thermal ALD of CoSi2 on Co/Si-terminated CoSi2(110) from Co(acac)3, then SiH3N(CH3)2, doses: 10 Pa for 2 s then 100 Pa for 10 s, with 5 s purges, acac: acetylacetonate; a mean-field microkinetic model on rev-vdW-DF2 (worse than guessing on published processes) (remark: this model missed its lab check; the model has no sink for the precursor's carbon, so any that stays limits growth; no growth of CoSi2, with solid C favoured; that may be false, as this functional puts deposition too far uphill); net areal density of Co atoms added per cycle at 200 °C 0.00 atoms/nm²; net areal density of Si atoms added per cycle at 200 °C 0.00 atoms/nm²; net areal density of Co atoms added per cycle at 300 °C 0.00 atoms/nm²; net areal density of Si atoms added per cycle at 300 °C 0.00 atoms/nm²; net areal density of Co atoms added per cycle at 400 °C 0.00 atoms/nm²; net areal density of Si atoms added per cycle at 400 °C 0.00 atoms/nm²
Co(acac)2/O2 thermal ALD process for Co on Co(0001), doses: 10 Pa for 2 s then 100 Pa for 10 s, with 5 s purges, acac: acetylacetonate; a mean-field microkinetic model on RPBE//rev-vdW-DF2 (worse than guessing on published processes) (remark: this model missed its lab check; the growth of metal is probably false, as such processes give oxides; the model has no sink for the precursor's carbon, so any that stays limits growth; saturation is unsure, as dense layers rebuild the surface; no growth of Co, with solid Co3O4 favoured; that may be false, as this functional puts deposition too far uphill); net areal density of Co atoms added per cycle at 100 °C 0.00 atoms/nm²; net areal density of Co atoms added per cycle at 200 °C 0.00 atoms/nm²; net areal density of Co atoms added per cycle at 300 °C 0.00 atoms/nm²; net areal density of Co atoms added per cycle at 400 °C 0.00 atoms/nm²